Simulation summary

r²SCAN ΔSCF on r²SCAN+rVV10 geometries gives an N atom (in C6H20HfLaN3O2; bonded to 2 C and Hf; one of 2 alike) of the adsorbed product of the step La-O-H* + Hf(NMe2)4 → La-O-Hf(NMe2)3* + HNMe2 (earlier: LaCp3 binds at O-H and loses Cp as CpH, then H2O replaces the grafted group's Cp with OH, releasing CpH (twice)) on α-cristobalite SiO2(101) with 4.9 single silanols per nm² (coverage 0.61 per nm²) (remark: not checked against measurements; the product may have lower forms; less sure, as electrons probably drifted into a level that the hole pulls down) a N 1s CLS vs. the N site with one Hf and 2 C as bonded neighbours in gas-phase TDMAHf of 0.25 eV and a ΔBE_final-state(N 1s) vs. N bonded to 2 C and Hf in Hf(NMe2)4(g) of -0.53 eV.